Computed values

crystal	symmetry	method	surface energy per unit area [J/m²]
Ta3W2Al(001) slab	No. 123	r²SCAN	2.27